| formula | system | theory | remark | tr(ε_∞)/3 |
|---|---|---|---|---|
| tetragonal (P42/nmc) ZrO2 | clamped to the polar phase's (111) plane at 0% biaxial strain, in its own lowest orientation | DFT (LDA) | not checked against measurements | 5.58 |
| tetragonal (P42/nmc) ZrO₂ doped with 6.25 at.% Ce (cation basis) | +2% biaxial strain relative to the polar phase's (111) plane, lowest-energy orientation for this phase, one Zr₃₀Ce₂O₆₄ SQS cell | DFT (LDA) | not checked against measurements | 5.70 |
| strontium-substituted HfO₂ in the ferroelectric o-phase (Pca21) with a cation doping level of 6.25%, a compensating vacancy concentration of 3.12% of O sites and sequential dopant filling of adjacent (001) cation layers | variable-cell relaxation to zero stress, Hf₃₀Sr₂O₆₂ supercell | DFT (r2SCAN) | not checked against measurements | 4.60 |
| tetragonal (P42/nmc) Hf0.5Zr0.5O2 with La on 12.5% of the cation sites and W on 6.25% of the cation sites | stress-free, one quasi-random Hf13Zr13La4W2O64 cell | r²SCAN+rVV10 | not checked against measurements; the tetragonal cell is distorted, and is tetragonal only on average | 4.88 |
| polar orthorhombic (Pca21) ZrO2 with N on 1.56% of the anion sites and F on 1.56% of the anion sites | variable-cell relaxation to zero stress, Zr₃₂O₆₂NF supercell | DFT (r2SCAN) | not checked against measurements | 5.05 |
| polar o-HfO₂ co-doped with cation-site Sc (6.25%) and anion-site F (3.12%) | relaxed lattice parameters and positions (zero stress), one Hf₃₀Sc₂O₆₂F₂ SQS, no configurational averaging | DFT (PBEsol) | not checked against measurements | 5.06 |
| Y-substituted m-phase HfO₂ (P21/c) with an Y cation fraction of 18.8% and a compensating O-vacancy fraction of 4.69% | relaxed lattice parameters and positions (zero stress), one Hf₂₆Y₆O₆₁ SQS, no configurational averaging | DFT (PBEsol) | not checked against measurements | 4.73 |
| ZrO₂ (polar orthorhombic, No. 29) doped with Ge and Ti on 3.12% and 3.12% of the cation sites respectively | relaxed lattice parameters and positions (zero stress), one Zr₃₀GeTiO₆₄ SQS, no configurational averaging | DFT (r2SCAN) | not checked against measurements | 5.05 |
| Ni-doped polar orthorhombic HfO₂ (Pca2₁) with Ni on 6.25% of cation sites and charge-compensating vacancies on 3.12% of O sites | relaxed lattice parameters and positions (zero stress), one Hf₃₀Ni₂O₆₂ SQS, no configurational averaging | DFT (r2SCAN) | not checked against measurements | 4.67 |
| Hf₀.₅Zr₀.₅O₂ in the tetragonal P42/nmc structure with Ga replacing 6.25% of the cations, charge-balanced by vacancies on 1.56% of the O sites | -1% biaxial strain relative to the polar phase's (111) plane, lowest-energy orientation for this phase, one Hf₁₅Zr₁₅Ga₂O₆₃ SQS cell | r²SCAN+rVV10 | not checked against measurements; the tetragonal cell is distorted, and is tetragonal only on average | 4.85 |
| (Y,Ga):ZrO₂, tetragonal P42/nmc, 3.12% Y plus 3.12% Ga cation-site substitution with compensating vacancies on 1.56% of O sites | relaxed lattice parameters and positions (zero stress), one Zr₃₀YGaO₆₃ SQS, no configurational averaging | DFT (LDA) | not checked against measurements | 5.50 |
| scandium and molybdenum co-doped tetragonal-phase ZrO₂ (P42/nmc), at 6.25% and 3.12% of cation sites, respectively | relaxed lattice parameters and positions (zero stress), one Zr₂₉Sc₂MoO₆₄ SQS, no configurational averaging | DFT (PBEsol) | not checked against measurements | 5.63 |